First-principles data

ZrCp2Me2 adsorbed on α-cristobalite SiO2(101) with 4.9 single silanols per nm² (coverage 0.61 per nm², intact) was studied in rev-vdW-DF2//r²SCAN+rVV10 (remark: the same calculation in r2SCAN+rVV10 missed its lab check), where its adsorption energy, negative when adsorption is favourable equals -0.74 eV.